Calculated properties

According to r2SCAN, Mg₃IrO₆ [No. 148] has a calculated minimum vertical gap between the valence and conduction bands of 0.79 eV and a calculated SOC-corrected band gap of 0.45 eV.

According to r²SCAN with HSE06 band edges, aluminum incorporated on the magnesium sublattice (Al_Mg) in magnesium orthovanadate [No. 166] has a (+1/0) defect level above the top of the valence band of 4.00 eV and a (+1/0) defect level below the bottom of the conduction band of 0.98 eV.